r2SCAN run on MgTa2Ni9 (No. 166) finished: magnetic moment per atom = 0.00 μB per atom
r2SCAN run on Zn2In2Te5 (No. 5) finished: magnetic moment per atom = 0.00 μB per atom
PBE run on BaCdS2 (No. 62) finished: magnetic moment per atom = 0.00 μB per atom
r2SCAN run on Li4CuF6 (C2/m) (remark: the magnetic order is undecided) finished: magnetic moment per atom = 0.09 μB per atom
HSE06+D3 run on KSbS2 (C2/c) finished: magnetic moment per atom = 0.00 μB per atom
r2SCAN+U run on CrNpO6 (No. 84) (remark: the magnetic order is undecided) finished: magnetic moment per atom = 0.00 μB per atom
r2SCAN+U run on MnSO4·H2O (C2/c) finished: magnetic moment per atom = 0.00 μB per atom
r2SCAN run on HfZrTi4 (No. 183) (remark: the magnetic order is undecided) finished: magnetic moment per atom = 0.07 μB per atom
PBE run on Hf2Rh (No. 140) finished: magnetic moment per atom = 0.00 μB per atom
r2SCAN+rVV10 run on MnSiF6 (R-3) finished: magnetic moment per atom = 0.00 μB per atom
r2SCAN run on RhIrO4 (No. 13) finished: magnetic moment per atom = 0.00 μB per atom
r2SCAN run on Rh3Sn (No. 221) finished: magnetic moment per atom = 0.00 μB per atom
HSE06 run on FrFeF3 (C2/c) finished: magnetic moment per atom = 0.80 μB per atom
r2SCAN+U run on Cs5Co2O6(O3) (P1) (remark: the magnetic order is undecided) finished: magnetic moment per atom = 0.06 μB per atom
r2SCAN run on Li2Ba2BeSi5O14 (No. 5) finished: magnetic moment per atom = 0.00 μB per atom
r2SCAN run on La2Rh2Te (No. 194) finished: magnetic moment per atom = 0.00 μB per atom
r2SCAN run on H2Si3O6 (No. 96) finished: magnetic moment per atom = 0.00 μB per atom
r2SCAN run on PdClF (No. 14) finished: magnetic moment per atom = 0.00 μB per atom
r2SCAN run on SrRh3Zn2 (P6/mmm) finished: magnetic moment per atom = 0.00 μB per atom
r2SCAN run on LuCoSn (No. 62) finished: magnetic moment per atom = 0.00 μB per atom
r2SCAN run on LiAlTi2O6 (No. 146) finished: magnetic moment per atom = 0.00 μB per atom
r2SCAN run on NaRuO3 (No. 167) finished: magnetic moment per atom = 0.00 μB per atom
r2SCAN+U run on Rb2CrBr4 (No. 139) finished: magnetic moment per atom = 0.00 μB per atom
PBE run on YNiBC (No. 129) finished: magnetic moment per atom = 0.00 μB per atom
r2SCAN run on HfIr (I-43m) finished: magnetic moment per atom = 0.00 μB per atom
r2SCAN run on RbSbO3 (No. 148) finished: magnetic moment per atom = 0.00 μB per atom
PBE run on Ho3Mg3RhAu2 (No. 189) (remark: 4f moments left out) finished: magnetic moment per atom = 0.00 μB per atom
r2SCAN+U run on CrMoO4 (No. 1) finished: magnetic moment per atom = 0.67 μB per atom
r2SCAN run on LiBeSb (No. 186) finished: magnetic moment per atom = 0.00 μB per atom
r2SCAN+rVV10 run on MnPS4 (No. 12) finished: magnetic moment per atom = 0.67 μB per atom
r2SCAN+U run on Cs2MnP2O7 (Cm) finished: magnetic moment per atom = 0.00 μB per atom
HSE06 run on Tl4Nb4O13 (No. 160) finished: magnetic moment per atom = 0.10 μB per atom